| Compound | System | Functional | Remark | Result |
|---|---|---|---|---|
| the second intermediate in the aqueous cleavage of the Si-O bond of SiF3-OSiH3 (a cluster model of SiO2) by OH⁻ | 6 further explicit waters, etchant at 1 mol/L, associative path; at this point: adduct | ωB97M-V/SMD//B3LYP-D4 | - | WBI of the Si–O bond to the leaving group 0.53; intrinsic atomic orbital partial charge on the central silicon atom 1.93 e; q_IAO(leaving O) -1.01 e |
| transition state 1 of aqueous acid hydrolysis by H3O⁺ cleaving the Si-O bond of Si(OSiH3)(OH)2-OSiH3, modelling SiO2 | 6 further explicit waters, etchant at 1 mol/L, associative path; at this point: Si-O forms | ωB97M-V/SMD//B3LYP-D4 | - | WBI of the Si–O bond to the leaving group 0.64; intrinsic atomic orbital partial charge on the central silicon atom 1.90 e; q_IAO(leaving O) -1.01 e; Wiberg bond order of the Si–O bond being formed 0.21 |
| intermediate II of the aqueous-phase acid hydrolysis of Si–O in Si(OSiH3)F2–OSiH3 (SiO2 cluster) with H3O⁺ | 2 further explicit waters, etchant at 1 mol/L, associative path; at this point: adduct | ωB97M-V/SMD//B3LYP-D4 | - | WBI of the Si–O bond to the leaving group 0.72; intrinsic atomic orbital partial charge on the central silicon atom 2.01 e; q_IAO(leaving O) -1.02 e |
| the second transition state in the aqueous cleavage of the Si-O bond of Si(CH3)2(OH)-OSi(OH)3 (a cluster model of a low-k organosilicate) by HF with HCl | 3 further explicit waters, etchant at 1 mol/L, its parts already together, associative path; at this point: Si-O breaks and 2 H transfers | ωB97M-V/SMD//B3LYP-D4 | - | WBI of the Si–O bond to the leaving group 0.35; intrinsic atomic orbital partial charge on the central silicon atom 1.72 e; q_IAO(leaving O) -0.93 e |
| intermediate II of the aqueous-phase hydrolysis of Si–O in Si(OH)F2–OSiH3 (SiO2 cluster) | 2 further explicit waters, in pure water, associative path; at this point: adduct | ωB97M-V/SMD//B3LYP-D4 | - | WBI of the Si–O bond to the leaving group 0.40; intrinsic atomic orbital partial charge on the central silicon atom 1.98 e; q_IAO(leaving O) -0.85 e |
| fourth transition state in the aqueous cleavage of the Si-O bond of SiF-O at a corner of the prism Si6O9, on the edge between its two triangles, whose other corners bear H (a cluster model of SiO2) by HF | 3 further explicit waters, etchant at 1 mol/L, associative path; at this point: Si-O breaks | ωB97M-V/SMD//B3LYP-D4 | - | WBI of the Si–O bond to the leaving group 0.03; intrinsic atomic orbital partial charge on the central silicon atom 1.98 e; q_IAO(leaving O) -0.92 e |
| first transition state of Si-O bond breaking in the aqueous etching of SiO2 by HF (modeled with the SiF3-OSiH3 cluster) | 2 further explicit waters, etchant at 1 mol/L, associative path; at this point: Si-F forms and H transfer | ωB97M-V/SMD//B3LYP-D4 | - | WBI of the Si–O bond to the leaving group 0.78; intrinsic atomic orbital partial charge on the central silicon atom 2.09 e; q_IAO(leaving O) -1.02 e; Wiberg bond order of the Si–F bond being formed 0.18 |
| third transition state in the aqueous cleavage of the Si-O bond of Si(OSiH3)2(O⁻)-OSiH3 (a cluster model of SiO2 in an alkali) by water (helped by H3PO4) | 3 further explicit waters, etchant at 1 mol/L, associative path; at this point: H transfer | ωB97M-V/SMD//B3LYP-D4 | - | WBI of the Si–O bond to the leaving group 0.43; intrinsic atomic orbital partial charge on the central silicon atom 1.85 e; q_IAO(leaving O) -0.91 e |
| intermediate in the aqueous cleavage of the Si-O bond of Si(OH)3-OGe(OH)3 (a cluster model of SiGe's oxide) by F⁻ with NH4⁺ | 3 further explicit waters, etchant at 1 mol/L, its parts already together, associative path; at this point: adduct | ωB97M-V/SMD//B3LYP-D4 | - | WBI of the Si–O bond to the leaving group 0.54; intrinsic atomic orbital partial charge on the central silicon atom 1.91 e; q_IAO(leaving O) -0.98 e; bond order (Wiberg) of the new Si–F linkage 0.48 |
| intermediate in the aqueous cleavage of the Si-O bond of Si(CF3)(OH)2-OSiH3 (a cluster model of a low-k film or a silane's monolayer) by F⁻ | 3 further explicit waters, etchant at 1 mol/L, associative path; at this point: adduct | ωB97M-V/SMD//B3LYP-D4 | - | WBI of the Si–O bond to the leaving group 0.64; intrinsic atomic orbital partial charge on the central silicon atom 1.78 e; q_IAO(leaving O) -1.03 e; bond order (Wiberg) of the new Si–F linkage 0.47 |
| third transition state of the Si-O bond rupture mechanism in the wet etching of SiO2 by aqueous HF2⁻ (cluster model SiF3-OSi(OH)3) | 2 further explicit waters, etchant at 1 mol/L, associative path; at this point: H transfer | ωB97M-V/SMD//B3LYP-D4 | - | WBI of the Si–O bond to the leaving group 0.44; intrinsic atomic orbital partial charge on the central silicon atom 2.00 e; q_IAO(leaving O) -0.94 e |
| second transition state in the aqueous cleavage of the Si-O bond of Si(OH)F2-OSi(OH)3 (a cluster model of SiO2) by F⁻ with NH4⁺ | 3 further explicit waters, etchant at 1 mol/L, its parts already together, associative path; at this point: Si-O forms | ωB97M-V/SMD//B3LYP-D4 | - | WBI of the Si–O bond to the leaving group 0.63; intrinsic atomic orbital partial charge on the central silicon atom 1.97 e; q_IAO(leaving O) -1.04 e; Wiberg bond order of the Si–O bond being formed 0.12 |
| third transition state for Si–O bond cleavage in SiF3-OSi(OH)3 (SiO2 cluster model) by H3PO4 in water | 2 further explicit waters, etchant at 1 mol/L, associative path; at this point: 2 H transfers | ωB97M-V/SMD//B3LYP-D4 | - | WBI of the Si–O bond to the leaving group 0.44; intrinsic atomic orbital partial charge on the central silicon atom 1.94 e; q_IAO(leaving O) -0.94 e |
| first saddle point along the Si–O bond-breaking path for Si(OH)2F-OSi(OH)3 (SiO2 cluster model) + H2O in the aqueous phase | 4 further explicit waters, in pure water, associative path; at this point: Si-O forms | ωB97M-V/SMD//B3LYP-D4 | - | WBI of the Si–O bond to the leaving group 0.71; intrinsic atomic orbital partial charge on the central silicon atom 1.97 e; q_IAO(leaving O) -1.02 e; Wiberg bond order of the Si–O bond being formed 0.22 |
| the first intermediate in the aqueous cleavage of the Si-O bond of Si(OH)2F-OSiH3 (a cluster model of SiO2) by HF2⁻ | 4 further explicit waters, etchant at 1 mol/L, associative path; at this point: adduct | ωB97M-V/SMD//B3LYP-D4 | - | WBI of the Si–O bond to the leaving group 0.64; intrinsic atomic orbital partial charge on the central silicon atom 1.95 e; q_IAO(leaving O) -1.01 e |
| second saddle point along the aqueous acid-hydrolysis pathway for Si-O bond scission in Si(OH)3-OSiH3 by H3O⁺ (SiO2 cluster model) | 6 further explicit waters, etchant at 1 mol/L, associative path; at this point: Si-O breaks and 2 H transfers | ωB97M-V/SMD//B3LYP-D4 | - | WBI of the Si–O bond to the leaving group 0.36; intrinsic atomic orbital partial charge on the central silicon atom 1.89 e; q_IAO(leaving O) -0.85 e |
| first transition state in the aqueous cleavage of the Si-O bond of Si(OH)2F-OH by water | 3 further explicit waters, in pure water, associative path; at this point: Si-O forms | ωB97M-V/SMD//B3LYP-D4 | - | WBI of the Si–O bond to the leaving group 0.74; intrinsic atomic orbital partial charge on the central silicon atom 1.95 e; q_IAO(leaving O) -0.92 e; Wiberg bond order of the Si–O bond being formed 0.20 |
| first intermediate in the aqueous cleavage of the Si-O bond of Si(CH3)2(OH)-OSi(OH)3 (a cluster model of a low-k organosilicate) by HF with H3PO4 | 3 further explicit waters, etchant at 1 mol/L, its parts already together, associative path; at this point: adduct | ωB97M-V/SMD//B3LYP-D4 | - | WBI of the Si–O bond to the leaving group 0.67; intrinsic atomic orbital partial charge on the central silicon atom 1.71 e; q_IAO(leaving O) -1.00 e; bond order (Wiberg) of the new Si–F linkage 0.47 |
| the intermediate in the aqueous cleavage of the Si-O bond of Si(OH)3-OH by acid hydrolysis with H3O⁺ | no further explicit waters, etchant at 1 mol/L, associative path; at this point: adduct | ωB97M-V/SMD//B3LYP-D4 | - | WBI of the Si–O bond to the leaving group 0.38; intrinsic atomic orbital partial charge on the central silicon atom 1.93 e; q_IAO(leaving O) -0.67 e |
| third transition state in the aqueous cleavage of the Si-O bond of Si(OH)2-O in the ring Si(OH)2O(SiH2O)4 (a cluster model of SiO2) by H3PO4 with H3O⁺ | 3 further explicit waters, etchant at 1 mol/L, its parts already together, associative path; at this point: Si-O breaks | ωB97M-V/SMD//B3LYP-D4 | the vibrations don't confirm a saddle | WBI of the Si–O bond to the leaving group 0.12; intrinsic atomic orbital partial charge on the central silicon atom 1.92 e; q_IAO(leaving O) -0.89 e |
| third transition state for Si–O bond cleavage in Si(OH)F2-OSiH3 (SiO2 cluster model) by H3PO4 in water | 4 further explicit waters, etchant at 1 mol/L, associative path; at this point: Si-O breaks | ωB97M-V/SMD//B3LYP-D4 | - | WBI of the Si–O bond to the leaving group 0.20; intrinsic atomic orbital partial charge on the central silicon atom 2.01 e; q_IAO(leaving O) -0.87 e |
| third transition state in the aqueous cleavage of the Si-O bond of Si(OH)2F-OH by HF with H3PO4 | 3 further explicit waters, etchant at 1 mol/L, its parts already together, associative path; at this point: Si-O breaks | ωB97M-V/SMD//B3LYP-D4 | - | WBI of the Si–O bond to the leaving group 0.27; intrinsic atomic orbital partial charge on the central silicon atom 2.00 e; q_IAO(leaving O) -0.72 e |
| the second transition state in the aqueous cleavage of the Si-O bond of SiH2(SiH3)-OH (a cluster model of silicon) by acid hydrolysis with H3O⁺ | 3 further explicit waters, etchant at 1 mol/L, associative path; at this point: Si-O breaks and H transfer | ωB97M-V/SMD//B3LYP-D4 | - | WBI of the Si–O bond to the leaving group 0.12; intrinsic atomic orbital partial charge on the central silicon atom 0.82 e; q_IAO(leaving O) -0.75 e |
| fifth intermediate in the aqueous cleavage of the Si-O bond of SiF3-OSi(OH)3 (a cluster model of SiO2) by OH⁻ | 6 further explicit waters, etchant at 1 mol/L, associative path; at this point: adduct | ωB97M-V/SMD//B3LYP-D4 | - | WBI of the Si–O bond to the leaving group 0.26; intrinsic atomic orbital partial charge on the central silicon atom 1.95 e; q_IAO(leaving O) -0.85 e |
| first intermediate in the aqueous cleavage of the Si-O bond of Si(OH)F2-OH by HF with H3PO4 | 3 further explicit waters, etchant at 1 mol/L, its parts already together, associative path; at this point: adduct | ωB97M-V/SMD//B3LYP-D4 | - | WBI of the Si–O bond to the leaving group 0.67; intrinsic atomic orbital partial charge on the central silicon atom 2.02 e; q_IAO(leaving O) -0.86 e |
| the second intermediate in the aqueous cleavage of the Si-O bond of SiF3-OSiH3 (a cluster model of SiO2) by water (helped by acetic acid) | 3 further explicit waters, etchant at 1 mol/L, associative path; at this point: adduct | ωB97M-V/SMD//B3LYP-D4 | - | WBI of the Si–O bond to the leaving group 0.55; intrinsic atomic orbital partial charge on the central silicon atom 1.96 e; q_IAO(leaving O) -1.01 e |
| third intermediate in the aqueous cleavage of the Si-O bond of SiF3-OSi(OH)3 (a cluster model of SiO2) by H2O2 (keeping its O-O bond) | 3 further explicit waters, etchant at 1 mol/L, associative path; at this point: adduct | ωB97M-V/SMD//B3LYP-D4 | - | WBI of the Si–O bond to the leaving group 0.33; intrinsic atomic orbital partial charge on the central silicon atom 1.96 e; q_IAO(leaving O) -0.84 e |
| third transition state in the aqueous cleavage of the Si-O bond of Si(NH2)2(OH)-OSiH3 (a cluster model of silicon oxynitride) by HF with H3PO4 | 3 further explicit waters, etchant at 1 mol/L, its parts already together, associative path; at this point: Si-O forms | ωB97M-V/SMD//B3LYP-D4 | - | WBI of the Si–O bond to the leaving group 0.68; intrinsic atomic orbital partial charge on the central silicon atom 1.87 e; q_IAO(leaving O) -1.03 e; Wiberg bond order of the Si–O bond being formed 0.09 |
| transition state in the aqueous cleavage of the Si-O bond of Si(C2H5)(CH3)2-OSiH3 (a cluster model of a silylated oxide or low-k film) by HF with H3O⁺ | 3 further explicit waters, etchant at 1 mol/L, its parts already together, direct path with no adduct; at this point: Si-F forms, Si-O breaks and 3 H transfers | ωB97M-V/SMD//B3LYP-D4 | - | WBI of the Si–O bond to the leaving group 0.41; intrinsic atomic orbital partial charge on the central silicon atom 1.51 e; q_IAO(leaving O) -0.85 e; Wiberg bond order of the Si–F bond being formed 0.20 |
| the first transition state in the aqueous cleavage of the Si-O bond of SiF3-OSi(OH)3 (a cluster model of SiO2) by HF | 2 further explicit waters, etchant at 1 mol/L, associative path; at this point: Si-F forms and H transfer | ωB97M-V/SMD//B3LYP-D4 | - | WBI of the Si–O bond to the leaving group 0.77; intrinsic atomic orbital partial charge on the central silicon atom 2.09 e; q_IAO(leaving O) -1.02 e; Wiberg bond order of the Si–F bond being formed 0.19 |